Calculated properties

Calculations on ordered In0.5Ga0.5Te0.5S2.5 in P1, no. 1 with r2SCAN yield a static permittivity of 14.0.

With PBEsol, we obtain for ordered Ge0.5Si0.5C in P-4m2, no. 115 (at 2 gigapascals) a static permittivity of 10.7.

In the lab, unstrained GaN (P63mc) shows a static permittivity of 9 (300 K). With PBEsol, we obtain for wurtzite GaN in P63mc (+1% biaxial strain in the (10-10) plane) a static permittivity of 10.7.

Calculations on Zn2Hf2S5O in P1, no. 1 with r2SCAN yield a static permittivity of 25.4.

Calculations on Hf2GeN4 in I-42d (+1.2% uniaxial strain along [001]) with PBEsol yield a static permittivity of 30.5.

Calculations on Ge3Ga3Sb3SeS2 in P31m, no. 157 with r2SCAN+D3(BJ)-ATM (remark: doubtful) yield a static permittivity of 11.8.

With PBEsol, we obtain for MgGaAsO in Pca21, no. 29 (remark: doubtful) a static permittivity of 14.2.

Calculations on CaNa2SiSTe3 in Cm (on the lattice of CaAg2SiSTe3) with PBEsol yield a static permittivity of 13.2.

Calculations on Zn4InGaO7 in P63/mmc (+3% uniaxial strain along [1-100], other dimensions held) with r2SCAN yield a static permittivity of 10.8.

Calculations on Fr2ZnF4 in I4/mmm, no. 139 with PBEsol yield a static permittivity of 10.4.

With PBEsol, we obtain for YScIn2N4 in P4mm, no. 99 (remark: doubtful: two programs disagree under PBEsol) a static permittivity of 91.4.

With PBEsol, we obtain for Mg2CdZn3O6 in P3m1, no. 156 (biaxially strained by -0.8% in the (10-10) plane) a static permittivity of 19.0.

With r2SCAN, we obtain for SrPbSn2O6 in R3, no. 146 (-1.6% [0001] uniaxial strain) a static permittivity of 13.9.

Calculations on Sr2Ca2Bi2S in I4/mmm with PBEsol (remark: doubtful) yield a static permittivity of 29.9.

With PBEsol, we obtain for Sr2BiSbO6 in R-3, no. 148 (at 4 gigapascals) a static permittivity of 28.1.

With r2SCAN, we obtain for ordered K0.75Rb0.25ClF in Amm2, no. 38 a static permittivity of 7.3.